DFT results

DFT (r2SCAN) predicts that Ag3Sn (Pmmn) (D0a structure, axes b < c < a, in tension along [001], other stresses relaxed) (remark: this method missed its lab check; in r2SCAN an instability sets in before the peak) has an ideal tensile strength (first maximum of the true stress) of 4.90 GPa and a σ_ideal/E of 0.075.
DFT (PBEsol) predicts that an ordered alloy with B on 1 of 4 Al sites in AlN (P63mc) (wurtzite structure, neutral Al3BN4 cell of symmetry Cm, B fills whole (0001) planes, in tension along [0001], other stresses relaxed) (remark: not checked against measurements; the cell distorts with no load, and only one orientation of that was followed; B has broken a bond, so the cell is no longer wurtzite; earlier instabilities weren't tested) has an ideal tensile strength (first maximum of the true stress) of 52.4 GPa, an engineering tensile strain at peak stress of 17.5 % and a relative change in theoretical tensile strength σth vs. the pure host of 27.6 %.